Task: estimate the PBEsol result for MgCdZnO3 (P-3m1, no. 164) (P-3m1 order with 33% unlike pairs).
Answer: density ρ 6.480 g/cm³, mean nearest-neighbour distance 2.166 Å, unit-cell parameter a 3.099 Å and c 15.41 Å